ZnPd3(0001) surface (No. 194), film thickness 9.0 Å by DFT (PBE) -> mean NN distance 2.717 Å, height difference between the highest and lowest nuclei in the film 6.752 Å, shortest interatomic distance 2.705 Å
D022 VAl3 (I4/mmm), (100) surface, 3.8 Å film by DFT (PBE) -> mean NN distance 2.627 Å, height difference between the highest and lowest nuclei in the film 1.934 Å, shortest interatomic distance 2.552 Å
AgSc2NaO4(010) surface (No. 12), film thickness 4.8 Å by DFT (PBEsol) -> mean NN distance 2.079 Å, height difference between the highest and lowest nuclei in the film 3.327 Å, shortest interatomic distance 1.962 Å
CuAl3 (C2/m), (010) surface, 8.4 Å film by DFT (PBEsol) -> mean NN distance 2.587 Å, height difference between the highest and lowest nuclei in the film 6.885 Å, shortest interatomic distance 2.475 Å
Rh3Te4(001) surface (No. 12), film thickness 11.8 Å by DFT (PBEsol) -> mean NN distance 2.596 Å, height difference between the highest and lowest nuclei in the film 10.99 Å, shortest interatomic distance 2.564 Å
PtRu3(100) surface (No. 44), film thickness 8.1 Å by DFT (PBEsol) -> mean NN distance 2.577 Å, height difference between the highest and lowest nuclei in the film 6.805 Å, shortest interatomic distance 2.541 Å
GeSiO4 (P21212), (010) surface, 9.4 Å film by DFT (PBE) -> mean NN distance 1.742 Å, height difference between the highest and lowest nuclei in the film 8.996 Å, shortest interatomic distance 1.642 Å
Cd3HgTe4 (Cm), (010) surface, 4.6 Å film by DFT (PBEsol) -> mean NN distance 2.740 Å, height difference between the highest and lowest nuclei in the film 2.831 Å, shortest interatomic distance 2.737 Å